Calculated properties

DFT-PBEsol gives CrGe (P213) (+1.5% biaxial strain in the (001) plane) a net magnetization of 0.41 μ_B/atom.
r²SCAN+D3(BJ) predicts that CsHO (Cmc21) ((001) biaxial strain, ε = +3%) has a lowest Γ-point phonon frequency excluding acoustic modes (imaginary reported as negative) of 48.94 1/cm, an average high-frequency dielectric constant of 2.763 and a n_avg (long-wavelength limit, mean over directions) of 1.662.
DFT-r2SCAN gives CdSnGeZnO4 (Pm) (+1.5% shear strain between [010] and [001]) a static ε_r of 16.7.
DFT-HSE06 predicts that TiSnO4 (I-4m2) (+4.5% biaxial strain in the (001) plane) has a theoretical E_g (direct) of 4.066 eV.